Computed values

Formula, Symmetry, System, Functional, Result
InGe3Te4, "R-3m, no. 166", -, r2SCAN meta-GGA, V/N 27.4 Å^3/atom
Bi3SbS6, "P21/m, no. 11", V_S[0], r²SCAN+rVV10, net moment change per monovacancy (ΔM_vac) 0.00 μ_B
InGeAsO6, "P42nm, no. 102", -, DD-r²SCANH with spin-orbit coupling, DD-r2SCANH minimum direct gap minus fundamental gap 0.00 eV
SrIr4Ga3Bi, "P4/nmm, no. 129", -, r2SCAN meta-GGA, V/N 17.8 Å^3/atom